ordered Mg0.5Zn0.5O (I41/amd), -0.8% uniaxial deformation along [001]; PET-MAD-S 1.6 (machine-learned potential); mean phonon thermal conductivity κph at a temperature of 300 K 15.01 W m⁻¹ K⁻¹; basal-plane (⊥ c) lattice thermal conductivity at T = 300 K 15.03 W m⁻¹ K⁻¹; κL,c(300 K) 14.97 W m⁻¹ K⁻¹; Tr(κL)/3 at 300 K with zero isotopic mass variance 15.20 W m⁻¹ K⁻¹
GaBNP (P3m1), (0001) biaxial strain, ε = -3.6%; PET-OMat-S (machine-learned potential); mean phonon thermal conductivity κph at a temperature of 300 K 146.1 W m⁻¹ K⁻¹; basal-plane (⊥ c) lattice thermal conductivity at T = 300 K 177.8 W m⁻¹ K⁻¹; κL,c(300 K) 82.45 W m⁻¹ K⁻¹; Tr(κL)/3 at 300 K with zero isotopic mass variance 157.7 W m⁻¹ K⁻¹
ordered Mg0.5Zn0.5S (P3m1); PET-OMat-S (machine-learned potential); mean phonon thermal conductivity κph at a temperature of 300 K 14.11 W m⁻¹ K⁻¹; basal-plane (⊥ c) lattice thermal conductivity at T = 300 K 14.85 W m⁻¹ K⁻¹; κL,c(300 K) 12.61 W m⁻¹ K⁻¹; Tr(κL)/3 at 300 K with zero isotopic mass variance 14.65 W m⁻¹ K⁻¹
aluminum sulfide (C2/m); PET-MAD-S 1.6+D3(BJ) (machine-learned potential); mean phonon thermal conductivity κph at a temperature of 300 K 9.132 W m⁻¹ K⁻¹; Tr(κL)/3 at 300 K with zero isotopic mass variance 9.178 W m⁻¹ K⁻¹